Calculated properties

formula, symmetry, case, method, remark, highest-frequency Γ mode without LO–TO splitting [cm^-1], experimental value
hexagonal diamond tin, -, "-1.5% biaxial strain in (0001), no Poisson relaxation", vdW-DF2, without LO-TO splitting, 169, "unstrained Sn (β-Sn, I41/amd): highest zone-centre phonon 132.5 cm⁻¹ (Γ5 mode, neutron scattering)"
Ba2AuCu, Amm2, -, PET-MAD-S 1.6 (machine-learned potential), without LO-TO splitting, 109, -
AcZn2PN4, I-42m, -, DFT (r2SCAN), without LO-TO splitting, 854, -
ordered In0.75Ga0.25As0.75Sb0.25, Pmm2, -, hybrid DFT (HSE06), without LO-TO splitting, 241, -
SbGaO2S, P4mm, -, vdW-DF2, without LO-TO splitting, 462, -
Ba4Hf3PbO12, P4/mmm, -, DFT-PBEsol, without LO-TO splitting, 739, -
ordered GaP0.6As0.4, C2, -, DFT-PBEsol, without LO-TO splitting, 373, -
Ge3S2Se, C2/c, -, PET-OMat-S (machine-learned potential), without LO-TO splitting, 199, -
Cu3Au-type Pt3In, -, -, DFT-PBEsol, without LO-TO splitting, 187, -
CaPdGa2Pb, I4mm, -, optB88-vdW, without LO-TO splitting, 177, -
Bi2GaO4F, C2/m, -, DFT-PBEsol, without LO-TO splitting, 519, -
HfCr2N, P4/nmm, lattice parameters set to HfV2N values, MACE-MPA-0 (machine-learned potential), without LO-TO splitting, 507, -
C5Si3, Amm2, -, PET-OMAD-S (machine-learned potential), without LO-TO splitting, 939, -
Rb5AuI4, I4/mmm, on the lattice of Cs5AuI4, DFT-PBEsol, without LO-TO splitting, 75, -
BaHgSe2, Amm2, uniaxial [100] strain of -1%, DFT-PBEsol, without LO-TO splitting, 231, -
Hf2GaAs3, P-4m2, -, DFT-PBEsol, without LO-TO splitting, 223, -
CdLa3O, Pm-3m, +2% uniaxial strain along [110], hybrid DFT (HSE06), without LO-TO splitting, 338, -
Ti6Al2O, P-3m1, on the lattice of Ti6In2O, hybrid DFT (HSE06), without LO-TO splitting, 408, -
ScZrRuPt, F-43m, under biaxial strain of -1% in the (001) plane, DFT-PBEsol, without LO-TO splitting, 252, -
Rb2Au2HfS4, C222, lattice parameters set to Rb2Ag2HfS4 values, DFT (r2SCAN), without LO-TO splitting, 357, -
SrBePH, P3m1, -, MACE-MPA-0 (machine-learned potential), without LO-TO splitting, 1306, -
MgGa2Ge, P4/mmm, -, PET-OMat-S (machine-learned potential), doubtful: it relaxed to a cell whose proportions differ from the given one's by over 8%; without LO-TO splitting, 214, -
In2MnZnF6, Fm-3m, "+2% biaxial strain in (110), no Poisson relaxation", hybrid DFT (HSE06), without LO-TO splitting, 434, -
Hf2Ge, I4/mcm, under biaxial strain of -2% in the (001) plane, HISS, without LO-TO splitting, 258, -
Ag5Cu, P-3m1, -, hybrid DFT (HSE06), without LO-TO splitting, 180, -
B2AsN, P-4m2, -, DFT-PBEsol, without LO-TO splitting, 837, -
ordered Mg0.2Cd0.4Zn0.4S, Imm2, under biaxial strain of -0.5% in the (001) plane, DFT (r2SCAN), without LO-TO splitting, 393, -
zinc-blende BeS, F-43m, -, DFT-PBEsol, without LO-TO splitting, 579, -
ordered Mg0.5Hg0.5S, R3m, -, PET-OMAD-S+D3(BJ) (machine-learned potential), without LO-TO splitting, 347, -
L10 NbIr, -, -, PET-OMAD-S (machine-learned potential), without LO-TO splitting, 205, -
Ta2Co2Ir3Rh, Fmmm, -, HSE12, without LO-TO splitting, 272, -
CdZn4Te5, Imm2, -, DFT (r2SCAN), without LO-TO splitting, 185, -